Calculations on 4H-SiC, doped with 10^17 cm⁻³ Ga, grown at 1200 °C with anion share 1 and 10^0 bar of hydrogen with VASP (PBEsol with hybrid band edges) (remark: hydrogen from H2 or its compound with the anion, whichever gives it the lower chemical potential; in holes, at the solubility limit) yield a doping limit in cm⁻³ (log10) of 14.50.

Calculations on KLaTe2 (R-3m) with r2SCAN+rVV10 yield a total magnetic moment per atom of 0.00 μ_B/atom.

Calculations on interstitial H (H_{i}) in cubic niobium(IV) carbide with r²SCAN yield a binding energy for single-H insertion of -1.65 eV, a partial atomic volume of a single added H atom of 3.7 Å³ and a change in total magnetic moment of the cell on adding one H atom of 0.00 μB.

Calculations on KNiGe (P4/nmm) with r2SCAN+rVV10 yield a mass density of 4.19 g/cm^3, a decomposition energy (negative if stable) of 82 meV/atom, a cohesive energy per atom of 3.46 eV per atom and a DOS at EF of 0.34 per eV per atom.

With r2SCAN+rVV10, we obtain for Ba2PdTe (R-3m, No. 166) a volume per atom of 38.4 Å^3/atom.

Calculations on BAs:Be ([Be] = 10^18 cm⁻³, growth temperature 900 °C, anion share 1) with VASP (PBEsol with hybrid band edges) (remark: an upper limit) yield a log10 of the number of compensating elementary charges per cm³ of 12.

With r2SCAN+rVV10, we obtain for caesium nitrite (Cm, No. 8) a volume per atom of 22.3 Å^3/atom.

Calculations on the (111) surface of CaIr2B2 (Fddd) with PET-MAD yield a MLIP molecular adsorption energy of N2 (MLIP-relaxed structures) of -0.55 eV.

With r²SCAN, we obtain for Hf2IrPt4Au(0001) (P-62m, No. 189) a γ_surf of 1.74 J m⁻².

With r²SCAN, we obtain for URh2Zn2 (I4/mmm, No. 139) a mass density of 11.99 g/cm^3, a cohesive energy per atom of 4.29 eV per atom and a DOS at EF of 0.894 per eV per atom.

Calculations on Ca2MnIrSi2 (P21/m, No. 11) with r²SCAN yield a mass density of 5.48 g/cm^3, a decomposition energy (negative if stable) of 87 meV/atom, a cohesive energy per atom of 4.61 eV per atom and a DOS at EF of 0.28 per eV per atom.

Calculations on GaP doped to 10^17 cm⁻³ with magnesium, grown at 720 °C in 10^−1 bar of hydrogen with the anion chemical potential a fraction 0.5 of the way from the anion-poor to the anion-rich limit, and subsequently annealed at 550 °C with VASP (PBEsol with hybrid band edges) yield a log10 of the free hole concentration p in cm⁻³ of 16.98, a log10 of the number of compensating elementary charges per cm³ of 13.9 and a supersaturation Δμ of -0.0891 eV.